DFT results

| Compound | Space group | Case | Functional | Remark | Result | expt. |
|---|---|---|---|---|---|---|
| LuScSi2O7 | C2/c | - | SevenNet-l3i5 (machine-learned potential) | - | average volume per atom 12 Å^3/atom | - |
| HfSSe | P2/m | - | PBE+D3(BJ) | - | shortest Se–neighbor distance in the first coordination shell 2.660 angstrom; longest center-to-vertex distance in the Se coordination polyhedron 2.661 angstrom | - |
| TaMoSe4 | P-6m2 | -0.75% biaxial strain in the (0001) plane | PBE+D3(BJ) | - | strain along the (0001) plane normal 0.238 % | - |
| Sr3Ru2S7 | C2/m | external pressure of 1 GPa | DFT (PBEsol) | - | calculated band gap 0.0 eV | - |
| InGa5NAs5 | P3m1 | - | PET-OMAD-S (machine-learned potential) | - | elastic modulus C44 30.50 GPa; VRH Poisson's ratio 0.358; theoretical Vickers hardness (Hv, empirical model) 3.220 GPa; longitudinal sound velocity vl (polycrystalline) 4.203 km/s; polycrystalline transverse sound velocity 1.978 km/s; Debye temperature derived from elastic moduli 237.9 K | - |
| HfZr2S6 | Immm | - | MACE-MPA-0 (machine-learned potential) | - | lowest zone-center optical phonon frequency (negative if imaginary) 11.38 cm⁻¹ | - |
| PtCo3Ge2Si2 | Pm | - | PET-OMat-S (machine-learned potential) | - | lowest zone-center optical phonon frequency (negative if imaginary) 91.60 cm⁻¹ | - |
| MgTaNbO6 | P42nm | - | DFT (PBEsol) | without LO-TO splitting | highest phonon wavenumber at q = 0 (without LO–TO splitting) 865 cm⁻¹ | - |
| ScMn2O5 | Cmcm | - | PBE+U | - | calculated k-mesh bandgap (can be wider than the actual bandgap, values under 0.1 eV given as 0) 0.00 eV | - |
| B3 ZnO | - | external pressure of 3 GPa | PW91 | - | calculated band gap 0.7 eV | ZnO (zinc blende, F-43m) at ambient pressure: band gap = 3.27 eV |
| Cu3ZnS4 | P3m1 | - | DFT (LDA) | - | average volume per atom 17 Å^3/atom | - |
| Pt2Al3 | P-3m1 | - | DFT (PBEsol) | - | average DOS within approximately ±0.2 eV of the Fermi level 0.172 states/eV per atom | - |